DFT results

Q: What does ωB97M-V//ωB97X-D3(BJ) give for Br atom loss on electron ionization of gaseous SbOBr3 leaving a rearranged SbOBr2⁺ cation and 2 free electrons (remark: not checked against measurements)?
A: The thermochemical threshold at 0 K is 10.77 eV.

Q: What does CCSD(T)//ωB97X-D3(BJ) give for the gas-phase dissociative ionization e⁻ + AlH(NHtBu) → AlH + NHtBu⁺ (rearranged) + 2 e⁻ (remark: not checked against measurements)?
A: The thermochemical threshold at 0 K is 7.84 eV.

Task: estimate the B2GP-PLYP-D3(BJ)//ωB97X-D3(BJ) result for the gas-phase dissociative electron attachment e⁻ + TaCl4 → TaCl3 + Cl⁻ (remark: not checked against measurements; a ground state's spin is unsure).
Answer: thermochemical threshold at 0 K 0.88 eV

Q: What does PBE0-D3(BJ)//ωB97X-D3(BJ) give for the gas-phase dissociative ionization e⁻ + Ge(CH2SiMe3)Cl3 → GeCl3 + CH2SiMe3⁺ (rearranged) + 2 e⁻ (remark: not checked against measurements)?
A: The thermochemical threshold at 0 K is 9.72 eV.

Task: estimate the B2GP-PLYP-D3(BJ)//ωB97X-D3(BJ) result for the gas-phase dissociative electron attachment e⁻ + Cr(acac) → Cr⁻ + acac (acac: acetylacetonato) (remark: not checked against measurements).
Answer: thermochemical threshold at 0 K 3.15 eV

Task: estimate the r2SCAN-D4//ωB97X-D3(BJ) result for the gas-phase dissociative ionization e⁻ + InMe2Br → InMe2 + Br⁺ + 2 e⁻ (remark: not checked against measurements).
Answer: thermochemical threshold at 0 K 15.61 eV

Task: estimate the ωB97M-V//ωB97X-D3(BJ) result for the gas-phase dissociative ionization e⁻ + AlMe2(SH) → AlMe(SH) + CH3⁺ + 2 e⁻ (remark: not checked against measurements).
Answer: thermochemical threshold at 0 K 13.35 eV

Task: estimate the B2GP-PLYP-D3(BJ)//ωB97X-D3(BJ) result for the gas-phase dissociative ionization e⁻ + MgMe(NH2) → Mg(NH2) + CH3⁺ + 2 e⁻ (remark: not checked against measurements).
Answer: thermochemical threshold at 0 K 12.44 eV

Q: What does B2GP-PLYP-D3(BJ)//ωB97X-D3(BJ) give for the gas-phase ion-pair formation e⁻ + GeMe2I → GeMeI⁺ + CH3⁻ + e⁻ (remark: not checked against measurements)?
A: The thermochemical threshold at 0 K is 10.14 eV.

Q: What does CCSD(T)//ωB97X-D3(BJ) give for the gas-phase ion-pair formation e⁻ + SnMe(CF3) → Sn(CF3)⁺ + CH3⁻ + e⁻ (remark: not checked against measurements)?
A: The thermochemical threshold at 0 K is 10.10 eV.

Q: What does r2SCAN-D4//ωB97X-D3(BJ) give for the gas-phase dissociative electron attachment e⁻ + SiCl(OMe) → SiCl⁻ + OCH3 (remark: not checked against measurements)?
A: The thermochemical threshold at 0 K is 3.18 eV.

Task: estimate the CCSD(T)//ωB97X-D3(BJ) result for the gas-phase dissociative ionization e⁻ + BMe2(OH2) → BMe2⁺ + H2O + 2 e⁻ (remark: not checked against measurements).
Answer: thermochemical threshold at 0 K 6.25 eV

Q: What does r2SCAN-D4//ωB97X-D3(BJ) give for the gas-phase dissociative electron attachment e⁻ + HfFCl2 → HfFCl + Cl⁻ (remark: not checked against measurements)?
A: The thermochemical threshold at 0 K is 1.86 eV.

Q: What does PBE0-D3(BJ)//ωB97X-D3(BJ) give for the gas-phase ion-pair formation e⁻ + RuBr3 → RuBr2⁺ + Br⁻ + e⁻ (remark: not checked against measurements; a ground state's spin is unsure)?
A: The thermochemical threshold at 0 K is 8.03 eV.

Task: estimate the CCSD(T)//ωB97X-D3(BJ) result for the gas-phase dissociative ionization e⁻ + SiH2(NSi2H6) → SiH2 + NSi2H6⁺ (rearranged) + 2 e⁻ (remark: not checked against measurements).
Answer: thermochemical threshold at 0 K 9.50 eV

Task: estimate the r2SCAN-D4//ωB97X-D3(BJ) result for the gas-phase ion-pair formation e⁻ + AlMe2I → AlMeI⁺ + CH3⁻ + e⁻ (remark: not checked against measurements).
Answer: thermochemical threshold at 0 K 10.14 eV

Q: What does B2GP-PLYP-D3(BJ)//ωB97X-D3(BJ) give for the gas-phase ion-pair formation e⁻ + InMe(NH2)2 → In(NH2)2⁺ + CH3⁻ + e⁻ (remark: not checked against measurements)?
A: The thermochemical threshold at 0 K is 9.38 eV.

Q: What does B2GP-PLYP-D3(BJ)//ωB97X-D3(BJ) give for the dissociative attachment process e + C2F6 → CF3 + CF3⁻ in the gas phase (parent molecule: hexafluoroethane) (remark: not checked against measurements)?
A: The thermochemical threshold at 0 K is 2.34 eV.

Task: estimate the r2SCAN-D4//ωB97X-D3(BJ) result for Cl⁺ fragment ion production via e⁻ + CCl3I → CCl2I + Cl⁺ + 2e⁻ in the gas phase.
Answer: thermochemical threshold at 0 K 15.70 eV

Q: What does r2SCAN-D4//ωB97X-D3(BJ) give for the gas-phase dissociative ionization e⁻ + AsH2Et → AsHEt + H⁺ + 2 e⁻ (remark: not checked against measurements)?
A: The thermochemical threshold at 0 K is 16.64 eV.

Q: What does B2GP-PLYP-D3(BJ)//ωB97X-D3(BJ) give for the gas-phase dissociative electron attachment e⁻ + POF2 → POF⁻ + F (remark: not checked against measurements)?
A: The thermochemical threshold at 0 K is 2.45 eV.

Q: What does B2GP-PLYP-D3(BJ)//ωB97X-D3(BJ) give for dissociative electron capture by gaseous H2O to give OH⁻ and atomic hydrogen (remark: not checked against measurements)?
A: The thermochemical threshold at 0 K is 3.19 eV.

Task: estimate the B2GP-PLYP-D3(BJ)//ωB97X-D3(BJ) result for the gas-phase dissociative ionization e⁻ + Ru(iPrCp)2 → Ru(iPrCp)⁺ + iPrCp + 2 e⁻ (remark: not checked against measurements).
Answer: thermochemical threshold at 0 K 11.73 eV

Q: What does PBE0-D3(BJ)//ωB97X-D3(BJ) give for dissociative electron attachment to gas-phase Rh(CO)3(NO) forming NO⁻ and Rh(CO)3 (remark: not checked against measurements; the double hybrid and the other functionals disagree)?
A: The thermochemical threshold at 0 K is 1.25 eV.

Q: What does PBE0-D3(BJ)//ωB97X-D3(BJ) give for Ir(C2H4)⁻ formation from gaseous Ir(C2H4)(CO) by electron-induced dipolar dissociation with loss of CO⁺ (remark: not checked against measurements; a ground state's spin is unsure)?
A: The thermochemical threshold at 0 K is 15.86 eV.

Task: estimate the ωB97M-V//ωB97X-D3(BJ) result for Ga(OH2)⁺ formation from gas-phase GaCl(OH2) (e⁻ + GaCl(OH2) → Ga(OH2)⁺ + Cl + 2e⁻) (remark: not checked against measurements).
Answer: thermochemical threshold at 0 K 9.93 eV

Task: estimate the PBE0-D3(BJ)//ωB97X-D3(BJ) result for the gas-phase dissociative electron attachment e⁻ + Hf(NEtMe)4 → Hf(NEtMe)3⁻ + NEtMe (remark: not checked against measurements).
Answer: thermochemical threshold at 0 K 3.90 eV

Task: estimate the PBE0-D3(BJ)//ωB97X-D3(BJ) result for CF3CF⁺ formation from gas-phase CF3CHF (e⁻ + CF3CHF → CF3CF⁺ + H + 2e⁻) (parent molecule: 1,2,2,2-tetrafluoroethyl radical) (remark: not checked against measurements).
Answer: thermochemical threshold at 0 K 14.45 eV

Q: What does B2GP-PLYP-D3(BJ)//ωB97X-D3(BJ) give for the gas-phase dissociative ionization e⁻ + BMe(PH3) → B(PH3) + CH3⁺ + 2 e⁻ (remark: not checked against measurements; a ground state's spin is unsure)?
A: The thermochemical threshold at 0 K is 13.45 eV.

Q: What does PBE0-D3(BJ)//ωB97X-D3(BJ) give for the gas-phase dissociative electron attachment e⁻ + c-C3H6 → C3H5⁻ (SMILES [CH]1CC1) + H (parent molecule: cyclopropane) (remark: not checked against measurements)?
A: The thermochemical threshold at 0 K is 4.26 eV.

Task: estimate the CCSD(T)//ωB97X-D3(BJ) result for dissociative electron capture by gaseous IrF(NH2) to give Ir(NH2)⁻ and atomic fluorine (remark: not checked against measurements; a ground state's spin is unsure).
Answer: thermochemical threshold at 0 K 3.65 eV

Task: estimate the r2SCAN-D4//ωB97X-D3(BJ) result for the gas-phase dissociative electron attachment e⁻ + SiCl(NMe2) → SiCl + NMe2⁻ (remark: not checked against measurements).
Answer: thermochemical threshold at 0 K 3.41 eV